crystal  symmetry  method  result
Al3AuY4  P4/mmm  r²SCAN  imaginary part of the interband dielectric function at 3 eV 15; imaginary part of the interband dielectric function at 5 eV 4.5
I3LiSn  Cmc21  r2SCAN+rVV10  rate of change of the band gap with pressure -107 meV/GPa; computed dE_g/d ln V 1.49 eV; computed direct band gap deformation potential ∂E_g,dir/∂ln V 2.03 eV; bulk modulus B 14.0 GPa
NbNi3O16P4  Pm  r2SCAN+U  mean atomic volume 11.4 Å³/atom
P6Sc5Zr  C2/m  r²SCAN  spectral reflectance R(λ) at 450 nm 40 %; spectral reflectance R(λ) at 550 nm 42 %; spectral reflectance R(λ) at 633 nm 40 %; spectral reflectance R(λ) at 650 nm 40 %
Sc3ZnAl3Si2  P-62m  r²SCAN  Sc-site V_zz 1.11 ×10²¹ V/m²; EFG asymmetry parameter η at the Sc site 0.09; absolute value of eQV_zz/h at the scandium nucleus 5.88 MHz; highest NQR transition frequency for Sc 1.26 MHz; Zn-site V_zz -1.99 ×10²¹ V/m²; EFG asymmetry parameter η at the Zn site 0.00
HfK2Pu2Se6  C2/m  r2SCAN+rVV10  absolute value of eQV_zz/h at the hafnium nucleus 194 MHz; highest NQR transition frequency for Hf 38.2 MHz
CaInSe4Yb  Pnma  r2SCAN+rVV10  mean atomic volume 28.8 Å³/atom
AuSnSrZn2  Imm2  r²SCAN  strontium 4d density of states at the Fermi energy per eV per strontium atom 0.62; gold 5d density of states at the Fermi energy per eV per gold atom 0.077; zinc 3d density of states at the Fermi energy per eV per zinc atom 0.009; tin 5s density of states at the Fermi energy per eV per tin atom 0.041; tin 5p density of states at the Fermi energy per eV per tin atom 0.53
Hf6P2N  C2/m  r²SCAN  L* 76; CIE a* -1; b* 0.00; CIE 1976 a,b chroma 1
Eu(OH)Br·2H2O  P4/nmm  r2SCAN+rVV10  closest O–H contact distance 0.96 Å; closest Eu–O contact distance 2.63 Å; closest Eu–Br contact distance 3.17 Å
B2Fe2Ta  P21/m  r²SCAN  g(E_F) 0.47 per eV per atom
Bi2CeNpO8  P-1  r²SCAN  J_s 0.069 T
Al6CuLa  P4/mmm  r²SCAN  lanthanum 5d density of states at the Fermi energy per eV per lanthanum atom 0.30; lanthanum 4f density of states at the Fermi energy per eV per lanthanum atom 0.14; copper 3d density of states at the Fermi energy per eV per copper atom 0.057; aluminum 3p density of states at the Fermi energy per eV per aluminum atom 0.16
C6H4CuNO2  Fdd2  r2SCAN+rVV10  per-atom electron population of the occupied C(2p) states 2.4; DOS-weighted average of E − E_VBM over occupied C 2p states -6.37 eV; per-atom electron population of the occupied O(2p) states 4.7; DOS-weighted average of E − E_VBM over occupied O 2p states -4.88 eV
Cr3Ir5  Amm2  r²SCAN  Drude plasma frequency 4.55 eV; Fermi velocity v_F (rms) 4.22 ×10⁵ m/s; bulk resistivity × electron mean free path 10.9 ×10⁻¹⁶ Ω m²; smallest principal plasma frequency 4.12 eV; maximum plasma frequency 4.74 eV; best-axis ρλ 10.4 ×10⁻¹⁶ Ω m²
C10H20N2O6  P21/c  r2SCAN+rVV10  conduction-band effective mass 26.00 m_0